Simulation summary

Task: estimate the DFT (PBEsol) result for a CuGaP2S6 monolayer isostructural with monolayer CuInP2S6 (uniform polarization reversal at fixed lattice) (remark: not checked against measurements).
Answer: polarization switching barrier 188.37 meV per 10-atom cell

Q: What does DFT (PBEsol) give for a CuInP2S6-type monolayer of CuLaP2Se6 (uniform polarization reversal at fixed lattice) (remark: not checked against measurements)?
A: The polarization switching barrier is 116.15 meV per 10-atom cell.